When a Cr atom (bonded to 6 C) of gaseous hexacarbonylchromium (Cr(CO)6) (gas phase, single molecule) is calculated with r2SCAN ΔSCF on r2SCAN+rVV10 geometries (remark: its calibration, in a metal, may not carry over; less sure for a transition metal in a compound), the Cr 2p3/2 core ionization energy (vacuum-level reference, calibrated using one measured peak) is 581.66 eV.